Calculated properties

Compound & Symmetry & System & Theory & Remark & Result \\
\hline
N_O defect near the interface between amorphous Al$_2$O$_3$ and the amorphous InGaZnO$_4$ beneath it & - & 2.6 Å into the amorphous Al2O3 from interface 2, at a site bonded to 2 Al & DFT-HSE06 & one site in one model; a metastable level; not converged with the cell's size; its depth differs with its charge; this method missed its lab check; includes rebonding & vertical trap level E$_T$ − E$_V$(a-InGaZnO$_4$) for charge +2 → +1 2.93 eV; Franck-Condon shift in the final state of the +2 → +1 charge transition 1.61 eV; vertical trap level E$_T$ − E$_V$(a-InGaZnO$_4$) for charge +1 → +2 0.19 eV; Franck-Condon shift in the final state of the +1 → +2 charge transition 1.14 eV; mass-weighted structural difference between the equilibrium geometries in charge states +2 and +1 13.6 amu^½ Å \\
C & Fd-3m & Mn on C's site, charge +1, spin 1, about C3v symmetry, nucleus: Mn with 12 C at 1.77 to 2.56 Å, part of the defect and with the most spin & DD-PBE0 on HSE06 geometries & not checked against measurements & ⁵⁵Mn NQCC (eQV_zz/h) 1.08 MHz \\
the aqueous cleavage of the In-O bond of In(OH)2(H2O)-OSi(OH)3 (a cluster model of a silicate of In) by F⁻ & - & 3 further explicit waters, etchant at 1 mol/L, a path on which the metal first binds the new group & LC-ωPBE-D3(BJ)/SMD//B3LYP-D4 & this method missed its lab check; the change with temperature is unreliable; the metal has fewer neighbors than in many solids, so may react far more easily than its film; the metal may hold too few waters; ωB97M-V's barriers on metals are below measured ones; forms with a further bridge, which can be much lower, were left out & decadic logarithm of the Eyring–Polanyi rate per bond in s⁻¹ at 80 °C with etchant at 1 mol dm⁻³ 8.8 \\
InSb & F$\bar{4}$3m & interstitial Li atom at an intrinsic stacking fault (ISF) on (111), charge +1 & HSE06 on r²SCAN geometries (VASP) & not checked against measurements; uncertain by about 0.005 eV from the potential step across the fault & minimum segregation energy over sites in the planar fault, for the side of the polar fault on which the defect has the lower energy, negative if bound to the fault 0.094 eV; minimum segregation energy over sites near the planar fault, for the side of the polar fault on which the defect has the lower energy, negative if bound to the fault -0.004 eV \\
SiO$_2$ film on the Si(110) substrate & - & added S atom (bonded to 1 H at 1.34 Å and 1 Si at 2.11 Å with an angle of 95°; 2.8 Å into the amorphous SiO2 from the interface) at a Si dangling bond (backed by two O and one Si) with added SH (charge 0; 2.1 Å into the amorphous SiO2 from the interface) in a stack & HSE06 ΔSCF & atoms' shifts narrowly missed their lab check; one small model of the interface & Si-VBM-referenced S 2p3/2 binding energy E$_b$ with single-line calibration to experiment 162.28 eV \\
wurtzite GaN & P63mc & In on Ga's site next to a vacancy of Ga, charge 0, spin 3/2, about Cs symmetry, nucleus: Ga with 4 N at 1.93 to 1.94 Å, 1.94 Å from the atom with the most spin & r²SCAN on HSE06 geometries & - & C$_Q$(⁶⁹Ga) 8.47 MHz; spin density integrated over the atom's Voronoi cell -0.004 electrons \\
clean GaAs(111)B-2×2 & - & reaction CBr4(g) → CBr3* + Br* (dissociative adsorption) at two atoms of one trimer (bare As and bare As), 1.66 nm² cell & transition-state theory on HSE06-D3(BJ)//r²SCAN+rVV10 & r2SCAN+rVV10 missed its lab check on barriers; a structure isn't fully relaxed; the path was followed in a higher electronic state; this method's largest rise lies between other states & log10(rate/s⁻¹) per free site from the gas at 1 Torr, 400 °C -4.0; log10(rate/s⁻¹) per free site from the gas at 1 Torr, 550 °C -2.8; log10(rate/s⁻¹) per free site from the gas at 1 Torr, 700 °C -2.0; log10 of the surface reaction rate constant in s⁻¹, starting from the adsorbed state, at 400 °C 2.3; log10 of the surface reaction rate constant in s⁻¹, starting from the adsorbed state, at 550 °C 4.3; log10 of the surface reaction rate constant in s⁻¹, starting from the adsorbed state, at 700 °C 5.7 \\
monoclinic HfO2 & P21/c & Ba on Hf's site next to Sn on Hf's site, charge -1, spin 1/2, about C1 symmetry, nucleus: Ba with 8 O at 2.38 to 3.21 Å, part of the defect, 4.43 Å from the atom with the most spin & DFT-HSE06 & the isotropic part lacks core polarization & isotropic ¹³⁷Ba hyperfine coupling a 79.2 MHz; anisotropic ¹³⁷Ba hyperfine parameter b (A∥ = a + 2b) 24.1 MHz \\
gas-phase dissociative ionization e⁻ + MgCp(OtBu) → Mg(OtBu)⁺ (rearranged) + Cp + 2 e⁻ & - & - & B2GP-PLYP-D3(BJ)//ωB97X-D3(BJ) & not checked against measurements & thermodynamic threshold (T = 0 K) 10.66 eV \\
gas-phase reaction [GaCl2(OAc)]2 → 2 GaCl2(OAc) & - & - & a collision-limit estimate on ωB97M(2)//PBE0-D3(BJ) & not checked against measurements & upper-bound log10 k(p→∞) at 200 °C, with k in s⁻¹ 8.3; upper-bound log10 k(p→∞) at 300 °C, with k in s⁻¹ 10.3; upper-bound log10 k(p→∞) at 400 °C, with k in s⁻¹ 11.7 \\
α-quartz SiO2(10-10) with 7.6 vicinal silanols per nm² & - & C atom (in C5H16NSi, which has no bond to the surface; bonded to 3 H and Si; C-Si 1.86 Å) of reacted SiMe3(NMe2) (turned into C5H16NSi (with H from the slab, with no bond to the surface)), coverage 0.76 per nm² & r²SCAN ΔSCF on r²SCAN+rVV10 geometries & its lab check passed, but had no case like this; other products may be lower & C 1s core ionization energy (relative to the vacuum level of the surface with no adsorbate, calibrated using one experimental peak) 291.00 eV \\
the reaction MoBr2* → MoBr* + Br* on Si-terminated Mo5Si3(110) & - & - & RPBE//rev-vdW-DF2 & this method puts whole depositions too far uphill & reaction energy relative to isolated adsorbed species, without coadsorbate interactions 0.39 eV \\